V_O–NH complex near the a-SiO2/a-InGaZnO4 interface (model 2), at a depth of 0.5 Å in amorphous InGaZnO4 from interface 1 / HISS (remark: one site in one model; includes a wider rearrangement of the stack; a lower structure may be missing; the passivant doesn't stay bonded at the defect; an unsure charge correction; not checked against measurements) / NH binding energy referenced to the free radical (EF at the valence band edge EV of amorphous InGaZnO4, positive if favorable) 2.79 eV
an O vacancy with added NH near the interface of amorphous Al2O3 on amorphous InGaZnO4, 0.6 Å into the amorphous Al2O3 from interface 1 / DFT-HSE06 (remark: one site in one model; a lower structure may be missing; the passivant doesn't stay bonded at the defect; not checked against measurements) / binding energy (positive if bound) relative to a free NH radical, charge +2 before and after 0.69 eV / NH binding energy referenced to the free radical (EF at the valence band edge EV of amorphous InGaZnO4, positive if favorable) 0.69 eV / NH binding energy Eb (vs. free radical, positive = bound, EF at a-InGaZnO4 midgap) 0.98 eV / energy gained on binding a free NH radical with the Fermi level at the bottom of the amorphous InGaZnO4 conduction band 3.60 eV